DFT results

With r2SCAN meta-GGA, we obtain for half-Heusler YNiBi a magnetic moment per atom of 0.00 μB per atom.
Calculations on tetragonal SrTa3O4 (space group I4/mcm) with r2SCAN meta-GGA yield a magnetic moment per atom of 0.00 μB per atom.
With r2SCAN meta-GGA, we obtain for triclinic Zn3WO5 (space group P1) a magnetic moment per atom of 0.00 μB per atom.
With r2SCAN meta-GGA, we obtain for orthorhombic CrNi2Ir (space group Imma) a magnetic moment per atom of 0.35 μB per atom.
Calculations on Mg2SbI (space group Cmcm) with r2SCAN+rVV10 yield a magnetic moment per atom of 0.00 μB per atom.
Calculations on monoclinic La2CuTiO6 (space group P2/c) with HSE06 hybrid DFT yield a magnetic moment per atom of 0.00 μB per atom.
Calculations on cubic ZrCo5 (space group F-43m) with DFT (PBEsol) yield a magnetic moment per atom of 1.09 μB per atom.
With r2SCAN+rVV10, we obtain for hexagonal Rh2Pd3Bi4 (space group P63/mmc) a magnetic moment per atom of 0.00 μB per atom.
Calculations on tetragonal CsMn2SbBr2 (space group P-42m) with r2SCAN meta-GGA (remark: the magnetic order is undecided) yield a magnetic moment per atom of 0.00 μB per atom.
Calculations on orthorhombic VWN3 (space group Cmcm) with r2SCAN meta-GGA yield a magnetic moment per atom of 0.00 μB per atom.
Calculations on rhombohedral ZnTe (zinc telluride) (space group R3m) with HSE06+D3 yield a magnetic moment per atom of 0.00 μB per atom.
With r2SCAN+rVV10, we obtain for cubic Zr(CO3)2 (zirconium(IV) carbonate) (space group Pa-3) a magnetic moment per atom of 0.00 μB per atom.